Computed values

With r2SCAN+rVV10, we obtain for Lu2Te5O13 [P-1] a mean electron effective mass of 1.20 m_e.
Calculations on Ca3Pt2Ag [P4/mmm] with r2SCAN meta-GGA yield an electrons per atom (filled shells, Pt 5d) of 9.5, a band centre from the Fermi level (filled shells, Pt 5d) of -2.83 eV, an electrons per atom (filled shells, Ag 4d) of 9.9 and a band centre from the Fermi level (filled shells, Ag 4d) of -5.08 eV.
With r2SCAN meta-GGA, we obtain for Mg9InGa2 [P4/mmm] (remark: metallic, and in good metals electrons carry most of the heat) a bulk over shear modulus of 1.87, a longitudinal sound speed of 5.03 km/s, a transverse sound speed of 2.81 km/s, a mean sound speed of 3.13 km/s, a Debye temperature of 339 K and a minimum lattice thermal conductivity of 0.79 W/(m K).
With r2SCAN shifted to the HSE06 gap, we obtain for Rb3ScO3 [C2/m] an onset of direct absorption at 1 per μm of 4.52 eV, a computed onset above band gap of 0.50 eV, an onset of direct absorption at 10 per μm of 5.57 eV, a direct absorption at 589 nm of 0.00 per μm and an efficiency of an ideal solar cell 0.5 μm thick by direct absorption of 0.0 %.